Simulation summary

Task: estimate the r2SCAN+rVV10 result for the removal of one surface atom as SiF(g) on Si(100) 2×1 with both atoms of every dimer bearing one Cl, and F in place of 1.7 Cl per nm² (cell area 1.18 nm²) (remark: not checked against measurements; an upper bound).
Answer: removal energy (at the easiest site found, with any ligands taken from the surface) 6.18 eV